Computed values

[r2SCAN meta-GGA] Ti₂Ni₂Rh (P4/mbm): plasma frequency = 3.60 eV, rms Fermi velocity = 2.59 ×10⁵ m/s, resistivity times mean free path = 10.8 ×10⁻¹⁶ Ω m², lowest plasma frequency = 3.50 eV, highest plasma frequency = 3.79 eV, resistivity times mean free path along best axis = 10.5 ×10⁻¹⁶ Ω m²
[r2SCAN+U] Mg₆CrO₈ (Fm3̄m): calculated least direct gap = 1.07 eV